{"formula": "a-SiO2 (4.1 Si-CH3/nm²)", "case": "C atom (bonded to 3 H and N; one of 2 alike) of intact adsorbed 1,3-dimethylimidazol-2-ylidene, at a coverage of 0.69/nm²", "xc": "r2SCAN ΔSCF on r2SCAN+rVV10 geometries", "remark": "not checked against measurements; one small patch, and a learned potential made the glass", "core-level C 1s binding-energy shift (relative to C bonded to 3 H and N in gaseous IMe) [eV]": -0.46, "initial-state part of the C 1s shift (relative to C bonded to 3 H and N in gaseous IMe) [eV]": 0.57, "final-state (screening) part of the C 1s shift (relative to C bonded to 3 H and N in gaseous IMe) [eV]": -1.03}
{"formula": "bare (0001)-oriented ruthenium surface", "case": "C atom (in C2H6ClSi; bonded to 3 H and Si, and to Ru of the surface) of reacted SiMe2Cl2 (split into C2H6ClSi (on Ru) and Cl (on Ru)), at a coverage of 0.99/nm²", "xc": "PBEsol ΔSCF on r2SCAN+rVV10 geometries", "remark": "not checked against measurements; other products may be lower", "core-level C 1s binding-energy shift (relative to C bonded to 3 H and Si in gaseous SiMe2Cl2, after adding the adsorbate-free surface's work function) [eV]": -1.68}